Calculated properties

cobalt disilicide (CoSi2) [Fm-3m], suspended (111)-oriented film, 0.92 nm in thickness,, slab of 9 atomic layers cleaved to leave Si 0.77 Å above the underlying Co plane on each face by r2SCAN meta-GGA -> Fermi-level DOS per atom 0.775 states/(eV atom)
aqueous oxidation of the Si-Si bond of Si(OH)-Si under the dimer of a nine-atom cage cut from Si(100) and capped with H (a cluster model of silicon) by HO2⁻, stepwise oxidation mechanism, 3 additional explicit waters, etchant concentration 1 mol/L by PBE0-D3(BJ)/SMD//B3LYP-D4 (remark: this method missed its lab check; the change with temperature is unreliable) -> log10(k_Eyring/s⁻¹) per bond at 80 °C with 1 mol/L etchant 7.0
OSG (SiCOH) with two methyl groups per three Si atoms (modeled as Si27C18O45H54), reaction Si-CH3 + H2O → Si-OH + CH4 of one molecule with one Si-CH3 bond, pre-reactive complex, one typical scissile bond (1.84 Å), attack at Si bearing 3 O and 1 C, leaving-group C attached to 3 H and 1 Si at 110°, 111° and 111° to the scissile bond by r2SCAN+rVV10 (remark: the glass is a bond-switching model) -> QTAIM charge of the attacked Si center 3.15 e, Bader charge of the leaving carbon -0.73 e, partial charge (Bader) on the molecule's O -1.25 e, Bader charge of the transferred hydrogen 0.63 e
dissociative attachment process e + CFClBr → F + CClBr⁻ in the gas phase by CCSD(T)//ωB97X-D3(BJ) (remark: not checked against measurements) -> thermodynamic threshold (T = 0 K) 2.35 eV
gas-phase dissociative ionization e⁻ + TeH(OSiMe3) → TeH⁺ + OSiMe3 + 2 e⁻ by PBE0-D3(BJ)//ωB97X-D3(BJ) (remark: not checked against measurements) -> thermodynamic threshold (T = 0 K) 11.59 eV
electron-induced fragmentation of gas-phase SbI into I⁺, a neutral antimony atom and 2 outgoing electrons by CCSD(T)//ωB97X-D3(BJ) (remark: not checked against measurements) -> thermodynamic threshold (T = 0 K) 12.16 eV
bare (110)-oriented tungsten surface, Si atom (bonded to 2 N and 2 C) of intact adsorbed SiMe2(NMe2)2, surface coverage 0.88 nm⁻² by PBEsol ΔSCF on r2SCAN+rVV10 geometries (remark: not checked against measurements; at best metastable, as a reacted form is lower; the hole is probably overscreened in this small cell) -> core-level Si 2p3/2 binding-energy shift (relative to Si bonded to 2 N and 2 C in gaseous SiMe2(NMe2)2, after adding the adsorbate-free surface's work function) 0.95 eV
isolated neutral Sb–Ir atom pair, lowest-lying state found, central collision (b = 0), energy in the centre-of-mass frame by scalar-relativistic Hartree-Fock (remark: not checked against measurements) -> closest-approach distance at 1000 eV 0.758 angstrom, closest-approach distance at 3000 eV 0.558 angstrom
wurtzite AlN with Zn on 25% of the cation sites and Zr on 25% of the cation sites, stress-free, one quasi-random Al24Zn12Zr12N48 cell by r2SCAN meta-GGA (remark: the same calculation in r2SCAN+rVV10 missed its lab check) -> kt2 (electromechanical coupling) 17.4 %
α-tellurium dioxide, B_Te by HSE06 hybrid DFT (remark: this charge state isn't settled) -> nearest-neighbour distance d_NN of B (neighbour: O), charge +1 1.33 angstrom, off-center displacement of B (charge state +1) 0.80 angstrom, nearest-neighbour distance d_NN of B (neighbour: O), charge -1 1.35 angstrom, off-center displacement of B (charge state -1) 1.32 angstrom, nearest-neighbour distance d_NN of B (neighbour: O), charge -3 1.37 angstrom, off-center displacement of B (charge state -3) 1.35 angstrom
gas-phase IrOCl fragmenting into IrO and atomic chlorine by B2GP-PLYP-D3(BJ)//ωB97X-D3(BJ) (remark: not checked against measurements; a ground state's spin is unsure) -> 0 K bond dissociation energy 4.26 eV
diamond cubic silicon [Fd-3m], nearest-neighbor Cu_i–C_Si pair, total magnetic moment 1 μB for q = 0 and 0 μB for q = -1, metastable configuration at q = 0 by HISS (remark: one charge is never the lowest (negative U); the pair isn't bound at some charges; such values missed their lab check) -> Franck–Condon energy E_FC in final charge state 0, from the ground-state geometry of initial charge state -1 0.36 eV, Franck–Condon energy E_FC in final charge state -1, from the ground-state geometry of initial charge state 0 0.40 eV
α-Al2O3 [R-3c], Si on Al's site next to interstitial H, charge +1, spin 1/2, about C1 symmetry, nucleus: O with 4 Al at 1.87 to 1.97 Å and 1 H at 2.01 Å, 2.01 Å from the atom with the most spin by r2SCAN on HSE06 geometries (remark: this charge is never the stable one) -> quadrupolar coupling constant χ of oxygen-17 1.95 MHz, integrated spin magnetization in the atom's Voronoi volume 0.056 electrons
OSG (SiCOH) with a Si-CH2-Si to Si-O-Si ratio of 1:3 (Si32C16O48H32 cell), reaction Si-C + HF → Si-F + H-C of one molecule with one Si-C bond, at one 1.87 Å Si–C linkage selected for a low-energy final state, target Si bonded to 2 O and 2 C, leaving C to 2 H and 2 Si, with Si–C–X angles of 107°, 111° and 116° by PBE0-D3(BJ) on r2SCAN+rVV10 geometries (remark: the same calculation in r2SCAN+rVV10 missed its lab check on reaction energies; the glass is a bond-switching model) -> net reaction energy E_rxn (reference: molecule in vacuum and empty glass matrix, negative values favorable) -1.61 eV
H/TiSi(210) (atomic adlayer, Si-terminated substrate, b < c < a), supercell area of 0.97 nm² by optB88-vdW//rev-vdW-DF2 (remark: not checked against measurements) -> average formation energy per adsorbate at a coverage of 1.0 nm⁻², relative to gas-phase H2 -0.21 eV, average formation energy per adsorbate at a coverage of 4.1 nm⁻², relative to gas-phase H2 -0.20 eV, average formation energy per adsorbate at a coverage of 6.2 nm⁻², relative to gas-phase H2 -0.13 eV, average formation energy per adsorbate at a coverage of 8.2 nm⁻², relative to gas-phase H2 -0.12 eV, average formation energy per adsorbate at a coverage of 10.3 nm⁻², relative to gas-phase H2 -0.12 eV, average formation energy per adsorbate at a coverage of 12.3 nm⁻², relative to gas-phase H2 -0.12 eV
Mo(110), with half a layer of O in threefold hollows (2×1), S atom (in CH3O3S; bonded to 3 O and C) of reacted MeSO3H (split into CH3O3S (on Mo) and H (on O)), coverage 0.89 per nm² by PBEsol ΔSCF on r2SCAN+rVV10 geometries (remark: its lab check passed, but had no case like this; other products may be lower) -> S 2p3/2 core-level binding energy relative to E_F (calibrated against one experimental peak) 168.30 eV
Y-doped polar orthorhombic ZrO2 (Pca2₁) with Y on 6.25% of cation sites and charge-compensating vacancies on 1.56% of O sites, (001) epitaxial film, +3% biaxial strain, alloy modeled by one Zr30Y2O63 SQS by r2SCAN+rVV10 -> V per cation 35.74 Å3, d_polar, anion average, referenced to fluorite sites 0.227 angstrom, mean in-plane stress (tensile positive) 10.5 GPa
Hf2Ni2Sn [P4/mbm], r2SCAN structure by LAK -> average carrier speed at the Fermi level 5.53 ×10⁵ m/s
a-HfO2 (6.7 OH/nm²), surface Hf atom (bonded to 5 O, and to O of the adsorbate; 2.4 Å below the adsorbate-free surface's top heavy atom) beside reacted HCHO (turned into CH3O2 (with OH from the slab, on Hf)), surface coverage 0.84 nm⁻² by r2SCAN ΔSCF on r2SCAN+rVV10 geometries (remark: its lab check passed, but had no case like this; one small patch, and a learned potential made the glass; its calibration, in a metal, may not carry over; other products may be lower; less sure for a transition metal in a compound) -> Hf 4f7/2 BE (vs. E_vac of the adsorbate-free surface, one-point calibration to experiment) 20.90 eV
step in which adsorbed CH3CH and adsorbed O react to give adsorbed CH3C and adsorbed OH on Ru(0001) by optB88-vdW//rev-vdW-DF2 (remark: not checked against measurements) -> reaction energy with each species adsorbed separately -0.02 eV
amorphous In-Ga-Zn oxide (In:Ga:Zn = 3:2:1), In atom (neighbours O at 2.10, 2.15, 2.16, 2.21, 2.24 and 2.28 Å; nearest metal Ga at 2.99 Å; 3.65 Å from the defect) at an O vacancy (charge +1; the missing O was bonded to 1 In, 1 Ga and 1 Zn; nearest metals Zn at 2.1 Å, In at 2.4 Å, Ga at 2.4 Å, Ga at 2.6 Å and Zn at 3.2 Å) by LAK on r2SCAN geometries (remark: not checked against measurements; a learned potential made the glass; the isotropic part lacks core polarization; this form is never the stable one in HSE06) -> ¹¹⁵In isotropic hyperfine coupling constant 38.5 MHz, smallest-magnitude principal value of the ¹¹⁵In hyperfine tensor 37.3 MHz, principal value of A(¹¹⁵In) with the second-largest magnitude 37.7 MHz, largest-magnitude principal value of the ¹¹⁵In hyperfine tensor 40.3 MHz
bare Au(111), ordered monolayer of the phosphonic acid C12H27O3P (R-PO(OH)2 → RPO3* + H2, R = dodecyl), 3.92 molecules per nm², 2 per cell by BEEF-vdW on rev-vdW-DF2 geometries (remark: not checked against measurements; without the herringbone reconstruction) -> ΔE_rxn per molecule (vs uncoated surface + gas, negative if favourable) 0.92 eV, bare-substrate work function 5.39 eV
silicon at the coincidence-lattice interface of rhodium (111) with the tantalum-terminated (0001) face of WC-type TaN, A = 1.00 nm² per solute, coincidence lattice of 16:13 surface meshes, azimuthal rotation 13.9°, TaN strained by 1.5% and 1.5% by RPBE (remark: not checked against measurements; an idealized interface, with no sites tried inside the TaN) -> E_seg at the most favorable segregation site, relative to a substitutional site in bulk Rh (negative if bound) -0.02 eV
a-In–Ga–Zn–O with cation ratio In:Ga:Zn = 4:1:1, O atom (bonded to 3 In and 1 Zn; 2.78 Å from the defect) at interstitial H (charge -1; as a hydroxyl; nearest metals Ga at 2.5 Å, Zn at 2.7 Å, In at 2.7 Å, Zn at 3.1 Å and In at 3.2 Å) by HSE06 on r2SCAN geometries (remark: such values missed their lab check; a learned potential made the glass; it may ionize in a larger cell; metals trap two of the electrons, and in HSE06 such forms are almost never as stable as charge +1) -> ¹⁷O C_Q 4.05 MHz